Calculated properties

Crystal  Symmetry  Functional  Result  measured
molybdenum boride (MoB₂)  No. 12  r2SCAN  mass density 6.86 g/cc; signed distance to the hull of all other phases (positive above) 262 meV/atom; cohesive energy of the solid 6.19 eV per atom; DOS at E_F 0.46 per eV per atom  MoB2 (phase not stated): density 7.8 g/cm³, cohesive energy 446.1 kcal/mol, or 6.448 eV per atom (derived from formation enthalpy at 298 K)
CaGeO3 perovskite  Pnma  r2SCAN  mass density 5.14 g/cc; signed distance to the hull of all other phases (positive above) 60 meV/atom; cohesive energy of the solid 5.34 eV per atom  density 5.17 g/cm³ (perovskite)
potassium boride (KB₆)  No. 221  r2SCAN  mass density 2.31 g/cc; signed distance to the hull of all other phases (positive above) -9 meV/atom; DOS at E_F 0.17 per eV per atom  density 2.28 g/cm³ (cubic)
RbLi2Bi3Se3S3  C2/m  r2SCAN+rVV10  mass density 5.37 g/cc; signed distance to the hull of all other phases (positive above) 28 meV/atom; cohesive energy of the solid 3.26 eV per atom  -
Sc3AsSe  P4/nmm  PBEsol  mass density 4.95 g/cc; signed distance to the hull of all other phases (positive above) 30 meV/atom; DOS at E_F 0.74 per eV per atom  -
Bi3Sb2Cl15  Cc  r2SCAN+rVV10  mass density 4.42 g/cc; signed distance to the hull of all other phases (positive above) 14 meV/atom; cohesive energy of the solid 2.81 eV per atom  -
Ca₄ScGaAl₂O₁₀  No. 14  PBEsol  mass density 3.71 g/cc; signed distance to the hull of all other phases (positive above) 36 meV/atom  -
CsCu₃Co₄Mn₂O₁₂  No. 12  r2SCAN+U  mass density 5.35 g/cc; signed distance to the hull of all other phases (positive above) 9 meV/atom  -